hydroxylated α-Al2O3(0001) (15.3 bridging OH per nm²) with adsorbed WO2Cl2, coverage 0.73 per nm², intact; rev-vdW-DF2//r2SCAN+rVV10 (remark: not checked against measurements; a bond of the surface opens); adsorption energy (negative if bound) -1.04 eV
zincblende SiGe (space group F-43m, #216), Hg_Si, an ordered alloy, net spin 3 μB at charge +1 and 2 μB at charge 0; DD-r2SCAN (remark: the spin is unsure); transition level above valence band (+1/0) 0.06 eV; transition level below conduction band (+1/0) 1.03 eV
Ta2O5 in non-crystalline form, reaction Ta-O + NH3 → Ta-NH2 + H-O of one molecule with one Ta-O bond, at one 2.13 Å bond picked as typical, with the attacked Ta bonded to 6 O, and the leaving O to 3 Ta at angles of 98° and 147° to the bond; r2SCAN+rVV10 (remark: not checked against measurements; a learned potential made the glass; the search is unsure in glasses with a metal); energy of the molecule beside the bond before it reacts (relative to the free gas and the empty glass) 0.13 eV
reaction Rh(acac)(cod)(g) + 53/2 N2O(g) → Rh(s) + 13 CO2(g) + 7 H2(g) + 53/2 N2(g) + 5/2 H2O(g), acac: acetylacetonate, cod: 1,5-cyclooctadiene; ωB97M(2) with measured sublimation enthalpies (remark: the same calculation in ωB97M-V missed its lab check); reaction enthalpy at 298 K -78.66 eV
substrate-free HfO2 film 6 cation layers thick, cut parallel to the (010) plane of the monoclinic P21/c crystal, with 1 × (O replaced by NH) on each face per 26 Å² cell; one-shot HSE06 on r2SCAN+rVV10 orbitals and geometries (remark: not checked against measurements; sensitive to the arrangement of H; the k-mesh can miss a band edge); electron affinity (from the bulk band edge, mean of both faces) 2.08 eV
a 5-atom Sb cluster on α-cristobalite SiO2(101) with 4.9 F per nm², lowest form found, unreacted with the surface; PBEsol (remark: the same calculation in r2SCAN+rVV10 missed its lab check); binding energy per atom against isolated adatoms (positive if bound) 2.45 eV; energy to detach one atom as an isolated adatom 1.81 eV; binding energy per atom against free atoms (positive if bound) 2.48 eV; energy to split into adsorbed clusters of 3 and 2 atoms 2.66 eV
gaseous Co(C2H4)2, name: bis(ethylene)cobalt; ωB97M-V//ωB97X-D3(BJ) (remark: not checked against measurements; the double hybrid and the other functionals disagree; spin-contaminated); vertical ionization energy 6.11 eV; adiabatic ionization energy 5.86 eV
MoF6 adsorbate on the clean (0001) surface of cobalt, coverage 1.19 per nm², intact; r2SCAN+rVV10 (remark: at best metastable, as a reacted form is lower in r2SCAN+rVV10); deformation energy of the surface 0.11 eV; deformation energy of the adsorbate 1.12 eV; interaction energy of the deformed adsorbate and surface -3.06 eV; nonlocal dispersion term of the adsorption energy -0.37 eV
MeOH adsorbed on hydroxylated bixbyite In2O3(111), with 3.4 bridging OH per nm², coverage 0.56 per nm², intact; r2SCAN+rVV10; net Bader charge on the adsorbate 0.01 e; vacuum level shift on adsorption -0.15 eV
Au (space group Fm-3m, #225), As replacing Au at the coherent twin interface with (111) twin plane; r2SCAN (VASP); relaxation volume (far from the fault) 1.9 Å³
gaseous SiPh(OMe)2, name: dimethoxo(phenyl)silicon; ωB97M-V//ωB97X-D3(BJ); change in the cation's energy on relaxing from the neutral's geometry -1.50 eV; change in the anion's energy on relaxing from the neutral's geometry -0.76 eV
CH3C(CH3)O adsorbate on Ru(0001); optB88-vdW//rev-vdW-DF2 (remark: the same calculation in rev-vdW-DF2 missed its lab check); adsorption energy (negative if bound) -1.08 eV; formation energy (against CH4(g), H2O(g) and H2(g)) 1.73 eV
interstitial Ga atom in organosilicate glass (SiCOH) with a single methyl group per Si, charge +2, Fermi level at mid-gap, mean over cells' lowest sites; r2SCAN+rVV10 on r2SCAN geometries (remark: not checked against measurements; the glass is a bond-switching model); solution energy (against bulk Ga) 4.99 eV; solution energy (against a free Ga atom) 1.96 eV
gaseous SbBr2(NH2)⁺, doublet, cation of: amidodibromoantimony; ωB97X-D3(BJ); Hirshfeld charge on the Sb atom 0.67 e; Hirshfeld charge on each Br atom 0.08 e; Hirshfeld charge on the amido ligand 0.16 e; Hirshfeld spin population on the Sb atom 0.33; Hirshfeld spin population on each Br atom 0.16; Hirshfeld spin population on the amido ligand 0.34
D022 Al3Ti, D022 structure; r2SCAN (remark: not checked against measurements); share of the projected density of states at the Fermi level (Ti s orbitals) 1 %; share of the projected density of states at the Fermi level (Ti p orbitals) 1 %; share of the projected density of states at the Fermi level (Ti d orbitals) 68 %; share of the projected density of states at the Fermi level (Al s orbitals) 4 %; share of the projected density of states at the Fermi level (Al p orbitals) 25 %; share of the projected density of states at the Fermi level (Al d orbitals) 3 %
the gas-phase dissociative electron attachment e⁻ + ReO2(NH2) → ReO(NH2) + O⁻; ωB97M-V//ωB97X-D3(BJ) (remark: not checked against measurements); thermochemical threshold energy at 0 K 5.58 eV